DFT results

- Ca₂ZrTaN₄ (P2/m): r2SCAN meta-GGA colour CIELAB (L*) 47, colour CIELAB (a*) -3, colour CIELAB (b*) -20, colour CIELAB (C*) 20
- La₂PdPt (P2₁/m): r2SCAN meta-GGA colour CIELAB (L*) 72, colour CIELAB (a*) 4, colour CIELAB (b*) 2, colour CIELAB (C*) 4
- CsCl-type thorium monoselenide: r2SCAN meta-GGA colour CIELAB (L*) 71, colour CIELAB (a*) 7, colour CIELAB (b*) 17, colour CIELAB (C*) 18
- Au₅Zn (Cmmm): r2SCAN meta-GGA colour CIELAB (L*) 87, colour CIELAB (a*) 6, colour CIELAB (b*) 22, colour CIELAB (C*) 23
- Pd₆Cu₂Al (Fmmm): r2SCAN meta-GGA colour CIELAB (L*) 82, colour CIELAB (a*) 1, colour CIELAB (b*) 6, colour CIELAB (C*) 6
- Nb₅Rh₄Cu (P4/mmm): r2SCAN meta-GGA colour CIELAB (L*) 83, colour CIELAB (a*) -2, colour CIELAB (b*) 3, colour CIELAB (C*) 3
- ZrPdZnAl (F4̄3m): r2SCAN meta-GGA colour CIELAB (L*) 72, colour CIELAB (a*) 7, colour CIELAB (b*) 0.00, colour CIELAB (C*) 7
- TaRu (P4/mmm): r2SCAN meta-GGA colour CIELAB (L*) 76, colour CIELAB (a*) 2, colour CIELAB (b*) -6, colour CIELAB (C*) 6
- YCu₄Al₈ (I4/mmm): r2SCAN meta-GGA colour CIELAB (L*) 84, colour CIELAB (a*) 0.00, colour CIELAB (b*) -2, colour CIELAB (C*) 2
- ZrCoRhGa (F-43m): r2SCAN meta-GGA colour CIELAB (L*) 74, colour CIELAB (a*) -3, colour CIELAB (b*) -1, colour CIELAB (C*) 4
- HfZrFeCu (F-43m): r2SCAN meta-GGA colour CIELAB (L*) 75, colour CIELAB (a*) 2, colour CIELAB (b*) 5, colour CIELAB (C*) 5
- Sr₂GaSnN (P2₁/m): r2SCAN+rVV10 colour CIELAB (L*) 68, colour CIELAB (a*) -3, colour CIELAB (b*) -4, colour CIELAB (C*) 5
- Gd5Si4 (Pnma): r2SCAN meta-GGA colour CIELAB (L*) 73, colour CIELAB (a*) -1, colour CIELAB (b*) 0.00, colour CIELAB (C*) 1
- MoRuP (Pnma): r2SCAN meta-GGA colour CIELAB (L*) 81, colour CIELAB (a*) -1, colour CIELAB (b*) 2, colour CIELAB (C*) 2
- Sr2Os3B5 (C2): r2SCAN meta-GGA colour CIELAB (L*) 68, colour CIELAB (a*) -1, colour CIELAB (b*) 0.00, colour CIELAB (C*) 1
- B2 zirconium cobalt (Pm3̄m): r2SCAN meta-GGA colour CIELAB (L*) 73, colour CIELAB (a*) 1, colour CIELAB (b*) -5, colour CIELAB (C*) 5
- MoRh₂Pd (Pmmn): r2SCAN meta-GGA colour CIELAB (L*) 85, colour CIELAB (a*) -1, colour CIELAB (b*) -2, colour CIELAB (C*) 2
- LaNi₄Ge₂ (I4/mcm): r2SCAN meta-GGA colour CIELAB (L*) 74, colour CIELAB (a*) 5, colour CIELAB (b*) 3, colour CIELAB (C*) 6
- Y₄Ga₂Te (I4̄2d): r2SCAN meta-GGA colour CIELAB (L*) 70, colour CIELAB (a*) 1, colour CIELAB (b*) 2, colour CIELAB (C*) 3
- Sc₅Ru₄Au (P4/mmm): r2SCAN meta-GGA colour CIELAB (L*) 71, colour CIELAB (a*) -2, colour CIELAB (b*) 0.00, colour CIELAB (C*) 2
- Ru₂SiB₂ (I4/mmm): r2SCAN meta-GGA colour CIELAB (L*) 72, colour CIELAB (a*) -2, colour CIELAB (b*) -1, colour CIELAB (C*) 2
- Ba₂NiPtO₆ (Fm3̄m): r2SCAN+U colour CIELAB (L*) 38, colour CIELAB (a*) 13, colour CIELAB (b*) -16, colour CIELAB (C*) 20
- W₃Al (Cmmm): r2SCAN meta-GGA colour CIELAB (L*) 80, colour CIELAB (a*) -3, colour CIELAB (b*) 3, colour CIELAB (C*) 4
- Sc8CTe4Se3 (R-3m): r2SCAN meta-GGA colour CIELAB (L*) 58, colour CIELAB (a*) 8, colour CIELAB (b*) -1, colour CIELAB (C*) 8